Calculated properties

Fe-Co-Pt compound Fe3Co2Pt (P-3m1), +2.25% shear strain between [11-20] and [0001] / EAM (force field) / energy relative to the unstrained cell: 1.254 meV/atom / shear stress: 1.553 GPa
Li16Ta2N8O (R-3), -1.5% biaxial strain in the (0001) plane / DFT-PBE / energy relative to the unstrained cell: 2.377 meV/atom / mean in-plane stress, positive in tension: -2.392 GPa
Nb2AlC MAX phase (P63/mmc), +2% biaxial strain in the (11-20) plane, other dimensions held / PET-OMat-S (machine-learned potential) / energy relative to the unstrained cell: 13.57 meV/atom / mean in-plane stress, positive in tension: 7.030 GPa
Ni3Sn4 (C2/m), -1% uniaxial strain along [010] / PET-MAD-S 1.6 (machine-learned potential) / energy relative to the unstrained cell: 0.613 meV/atom / uniaxial stress, positive in tension: -1.076 GPa
SnSi3C2Ge2 (Cm), +2% uniaxial strain along [100], other dimensions held / PET-OMat-S (machine-learned potential) / energy relative to the unstrained cell: 4.391 meV/atom / uniaxial stress, positive in tension: 4.123 GPa
ordered Mg0.5Zn0.5O (P4/mmm), -4.5% uniaxial strain along [100] / PET-OMat-S (machine-learned potential) / energy relative to the unstrained cell: 16.74 meV/atom / uniaxial stress, positive in tension: -12.26 GPa
ordered Mg0.375Zn0.625S (Pm), +2% biaxial strain in the (100) plane / PET-OMAD-S (machine-learned potential) / energy relative to the unstrained cell: 5.538 meV/atom / mean in-plane stress, positive in tension: 2.166 GPa
MgCu2SnTe4 (magnesium copper tin telluride) (I-4), -0.5% uniaxial strain along [001] / DFT-PBEsol / energy relative to the unstrained cell: 0.077 meV/atom / uniaxial stress, positive in tension: -0.153 GPa